When LiZnGaO3 (C222) is calculated with a calculation of effective masses (r2SCAN on HSE06's structure, without spin-orbit coupling), the holes' distance to the next band at their edge is 0.06 eV.
When BiAsO3 (P2_1/m, No. 11) is calculated with a calculation of effective masses (r2SCAN on HSE06's structure, without spin-orbit coupling), the holes' distance to the next band at their edge is 0.22 eV.
We ran a calculation of effective masses (r2SCAN on HSE06's structure, without spin-orbit coupling) on Li2GaGeO3N (Ama2, No. 40) and found that its holes' distance to the next band at their edge is 0.57 eV.
We ran a calculation of effective masses (r2SCAN on HSE06's structure, without spin-orbit coupling) on TlTa3O8F2 (Cmmm, No. 65) and found that its holes' distance to the next band at their edge is 0.02 eV.